Compound & Space group & Case & Functional & Electron affinity [eV] \\
\hline
beta-Ge$_3$N$_4$ & P6$_3$/m & (0001) face, 7.8 Å film & HSE06@PBE & 4.9 \\
BaCa$_2$S$_3$ & P-3m1 & (11-20) face, 8.3 Å film & PBEsol & 2.2 \\